Calculated properties

amorphous Al2O3 with 7.2 OH per nm², butyl(dimethylamino)dimethylsilane adsorbed, 2.22 nm² cell by r2SCAN+rVV10 (remark: one patch of a glass that a learned potential made; the slab has a lower form) → shortest distance from the molecule's N to the surface's Al 2.11 Å, elongation of the molecule's most stretched Si-N bond on adsorption 6 %, net Bader charge of the adsorbed molecule 0.03 e